Computed values

amorphous InGaZnO4 (cooled at 3 K/ps), Zn atom (bonded to 4 O; 3.02 Å from the defect) at interstitial H (charge +1; as a hydroxyl; nearest metals Zn at 2.5 Å, Zn at 2.6 Å, In at 2.7 Å, Zn at 2.9 Å and Zn at 3.0 Å) by r2SCAN (remark: not checked against measurements; a learned potential made the glass; without the cell's charged background, about 0.2 eV higher per unit of positive charge; with the core hole its sign may differ) → initial-state Zn 1s binding-energy shift (relative to its element's mean in the defect-free film) 0.27 eV, initial-state Zn 1s binding-energy shift (relative to the same atom without the defect) 0.01 eV